Zn<sub>3</sub>PbHg<sub>2</sub>S<sub>6</sub> [P1] / AM05 / conduction-band effective mass: 0.25 mₑ
Pd7Pb [Fm-3m], at 6 GPa / HSE / cell volume per atom: 15.3 Å³/atom